First-principles data

trigonal Na3Ce2Th (space group P-3m1, trigonal)
functional: r2SCAN
theoretical electronic band gap: 0.00 eV

CrBrClF (space group P-1)
functional: r2SCAN+rVV10
theoretical electronic band gap: 2.08 eV

cubic Sr2Br3Cl (space group Pn-3m, cubic)
functional: HSE06
theoretical electronic band gap: 5.62 eV

rhombohedral TlAlF6 (space group R-3, rhombohedral)
functional: HSE06
theoretical electronic band gap: 5.38 eV